First-principles data

In experiments on unstrained TlBr (Pm-3m), the smallest direct gap is 3.02 eV. Within HSE06, TlBr (Fm-3m) (on the lattice of TlI) is found to have a calculated minimum vertical band gap of 3.314 eV.